compound & symmetry & system & theory & shortest interatomic distance to Zr at the core [Å] & Löwdin Q(Zr), core site [e] & core-centre distance of the minimum-energy site [Å] & ΔV/V (Voronoi) of its most favorable site in the clean core [%] \\
\hline
tantalum (Ta) & Im-3m & Zr solute substituting for Ta at the edge dislocation with Burgers vector 1/2⟨111⟩, b = 1/2⟨111⟩, line direction ⟨112⟩, slip plane (110), defect spacing of 8.0 Å along the line & DFT-PBEsol & 2.87 & 0.05 & 1.8 & 11.4 \\